Calculated properties

[PBE+D3(BJ)] ReMoS2Se2 (C2/m), sheet, 1 layer: density of states within about 0.2 eV of the Fermi level = 0.482 states/eV per atom
[LDA] pyrite-type CuSe2, (001) surface plane, film thickness 6.0 Å: density of states within about 0.2 eV of the Fermi level = 0.819 states/eV per atom
[LDA (VWN)] rhombohedral Mg (R-3m, No. 166), (10-11) surface plane, film thickness 11.0 Å: density of states within about 0.2 eV of the Fermi level = 0.445 states/eV per atom
[r²SCAN] Sn4Ge3 (C2/m), (001) surface, 6.2 Å film (remark: doubtful): density of states within about 0.2 eV of the Fermi level = 0.285 states/eV per atom
[PBEsol] hexagonal intermetallic Au2AlSn (P-6m2, No. 187), (11-20) surface plane, film thickness 6.1 Å: density of states within about 0.2 eV of the Fermi level = 0.354 states/eV per atom
[PBE+D3] SrAl2Si2 (P-3m1), (10-11) surface, 13.1 Å film (remark: doubtful): density of states within about 0.2 eV of the Fermi level = 0.062 states/eV per atom
[LDA] orthorhombic intermetallic FePtNi2 (Pmmm, No. 47), (110) surface plane, film thickness 6.3 Å: density of states within about 0.2 eV of the Fermi level = 1.145 states/eV per atom, spin polarisation near the Fermi level = -64.70 %, largest spin moment on one atom = 2.916 μB
[PBEsol] Nb3V (Pmma), (100) surface, 4.8 Å film: density of states within about 0.2 eV of the Fermi level = 0.931 states/eV per atom
[r2SCAN+D3(BJ)-ATM+SOC] orthorhombic HfTiSi2 (hafnium titanium silicide) (Pmc21, No. 26), (010) surface plane, film thickness 15.4 Å: density of states within about 0.2 eV of the Fermi level = 0.578 states/eV per atom
[PBEsol] hexagonal NbS2 (niobium sulfide) (P63/mmc, No. 194): density of states within about 0.2 eV of the Fermi level = 0.848 states/eV per atom
[PBEsol] C11b Hf2Cu, (001) surface plane, film thickness 22.3 Å: density of states within about 0.2 eV of the Fermi level = 1.161 states/eV per atom
[AM05] L10-ordered MnGa, (110) surface plane, film thickness 9.6 Å: density of states within about 0.2 eV of the Fermi level = 0.684 states/eV per atom, spin polarisation near the Fermi level = -22.71 %, largest spin moment on one atom = 3.268 μB